Calculations on SbBN2 (P-62m) with SevenNet-0 (machine-learned potential) (remark: doubtful: it includes the strain energy of another functional's geometry) yield a formation energy of 0.14 eV/atom.